Computed values

| formula | space group | case | theory | remark | result |
|---|---|---|---|---|---|
| Co2NiCuAl4 | P4/mmm | neutral Ni vacancy, 32-atom cell | BEEF-vdW | doubtful | net spin moment of the cell 3.721 μB |
| monoclinic SrY2Te4 | No. 10 | neutral vacant Y site (site 1 of 2), 28-site supercell | HSE06 hybrid DFT | doubtful | net spin moment of the cell 1 μB; largest spin moment on one atom 0.137 μB |